According to r²SCAN+rVV10, the reaction Si (adatom) + In (top layer) → Si (top layer) + In (adatom) (an adatom's exchange into the top layer) on bare InN(11-20) (surface supercell of 1.40 nm²) (remark: not checked against measurements) has an activation energy barrier (Ea) of 0.08 eV and an activation energy for the back reaction of 2.50 eV.

At the RPBE//rev-vdW-DF2 level, the reaction SiH2Cl2* → SiHCl2* + H* on Si-terminated C54-TiSi2(111) precovered with 8.8 Br per nm² (1.36 nm² cell) (remark: the surface itself rearranges; the layer rearranges into a higher form than its reference, and a lower one may exist; an adsorbed state may be short-lived; the layer has a lower arrangement that the search missed; counts from the reactant's rearranged layer; the top may be too high, as its layer is in a higher form than the reactant's; the search may have missed a lower arrangement of the layer; may include a further rebuilding of the surface; the layer is metastable) shows a reverse barrier referenced to the products adsorbed separately of 1.85 eV.

At the DD-r²SCAN level, yttrium on a lattice site (YSi) in Si (total magnetic moment 1 μB for q = 0 and 0 μB for q = -1) (remark: such barriers missed their lab check, and real ones can be far lower) shows a Marcus barrier for electron capture in charge state 0 of 0.37 eV and a Marcus activation energy for hole capture by the defect in charge state -1 of 0.27 eV.

At the ωB97M-V//ωB97X-D3(BJ) level, gas-phase cleavage of the Sb⁺–Cl bond in SbCl⁺ to give Sb⁺ and Cl (remark: not checked against measurements; an atom's spin-orbit lowering may be too small) shows a ΔE_diss(0 K) of 3.39 eV.

At the CCSD(T)//PBE0-D3(BJ) level, the gas-phase reaction Zn(nPr)2 → ZnH(nPr) + propene (remark: not checked against measurements) shows a heat of reaction at 298 K (ΔH, negative if exothermic) of 100.9 kJ/mol.

According to HSE06 (partly with r²SCAN force constants) + T-matrix and Boltzmann transport, Mg on In's site in ZnInGaO4 [R3m] (ordered model, charge -1, no free-carrier scattering, 1e20 defects/cm³) (remark: the same calculation in r2SCAN missed its lab check on dopants that give free carriers; the defect's scattering is probably a little low; the real, disordered material conducts heat much less well) has a mean phonon scattering rate at 0.5 THz due solely to defect-induced IFC changes of 0.0057 ns⁻¹, a mean phonon scattering rate at 1 THz due solely to defect-induced IFC changes of 0.086 ns⁻¹, a mean phonon scattering rate at 1.5 THz due solely to defect-induced IFC changes of 0.38 ns⁻¹, a mean phonon scattering rate at 2 THz due solely to defect-induced IFC changes of 1.1 ns⁻¹, a mean phonon scattering rate at 3 THz due solely to defect-induced IFC changes of 24 ns⁻¹ and a mean phonon scattering rate at 4 THz due solely to defect-induced IFC changes of 32 ns⁻¹.

According to r2SCAN, an extra Rh atom in amorphous HfO2 (charge 0, mean over cells) (remark: not checked against measurements; a learned potential made the glass) has a migration barrier over 10 Å from the lowest-energy site of 2.42 eV.

According to PBEsol, Hg substituting for Al at the Σ7 (321)[-111] symmetric tilt grain boundary in fcc Al (mercury at an areal density of one atom per 0.30 nm² of interface, tensile loading normal to the interface at 0 K, no transverse strain allowed, 52-site bicrystal with a minimum width of 4.9 Å and interfaces 14 Å apart) (remark: not checked against measurements; the boundary with Hg rearranged before its highest stress; too small to tell from the scatter between runs) has a relative change in ideal tensile strength σ_max from the clean-boundary value of -9.3 %.

According to r²SCAN+rVV10 on r²SCAN geometries, interstitial Cu in a-SiCN:H with 21 at.% H (charge state -1, EF at midgap, averaged over the lowest-energy site of each cell) (remark: not checked against measurements; the glass is a bond-switching model; the guest binds to a flaw of the glass in some cells; the glass settled further in some cells) has a solution energy referenced to bulk Cu of 0.79 eV and a solution energy relative to a free Cu atom of -3.34 eV.

At the LAK ΔSCF on r²SCAN geometries level, an O atom (neighbours Ga at 1.90 Å (which has 4 O), Zn at 1.96 Å (3 O), Zn at 2.03 Å (5 O), Zn at 2.07 Å (3 O); 2.93 Å from the defect) at an O vacancy (charge 0; the missing O was bonded to 1 Ga and 3 Zn; nearest metals Ga at 1.6 Å, Zn at 1.6 Å, Zn at 1.9 Å, Zn at 2.5 Å and Zn at 3.3 Å) in amorphous In-Ga-Zn oxide (In:Ga:Zn = 1:3:6) (remark: not checked against measurements; a learned potential made the glass) shows an oxygen 1s core-level binding energy minus its mean value in the film without defects of 0.25 eV.

At the r2SCAN level, an O atom (bonded to 2 Ga and 1 Zn; 3.72 Å from the defect) at interstitial H (charge +1; as a hydroxyl; nearest metals Zn at 2.5 Å, Zn at 2.6 Å, Ga at 2.7 Å, In at 2.7 Å and In at 2.9 Å) in In-Ga-Zn oxide (amorphous, 2:2:1 metal atomic ratio) (remark: such values missed their lab check; a learned potential made the glass) shows a ¹⁷O quadrupole coupling constant (C_Q) of 3.61 MHz and an electric-field-gradient (EFG) asymmetry η of 0.36.

At the r²SCAN+rVV10 level, one CH4 molecule in organosilica glass (SiCOH) with Si:CH3 = 3:2 (model composition Si27C18O45H54) (saddle point at one cell's diffusion bottleneck, centred 1.98 Å from the closest atom of the pristine glass, with a shortest contact of 2.02 Å (H–H)) (remark: the glass is a bond-switching model; one of the path's saddles is unconfirmed, so the barrier may be too low) shows a molecular Bader charge of 0.00 e, a greatest distance between bonded atoms of the molecule of 1.091 Å, a Δr_max of the host atoms of 0.99 Å and a strain energy E_strain of the host glass of 0.15 eV.